{"compound": "AlGaSb₂", "space_group": "P-4m2", "system": "molybdenum at an interstitial site, an ordered alloy", "method": "HSE06", "shortest Mo–Ga bond length, q = +2 [Å]": 2.70, "shortest Mo–Ga bond length, q = +1 [Å]": 2.67, "shortest Mo–Ga bond length, q = 0 [Å]": 2.62}